Simulation summary

monoclinic SnO2 (space group Cc) by r²SCAN => average of the 4 shortest interatomic distances from the Sn site 1.944 Å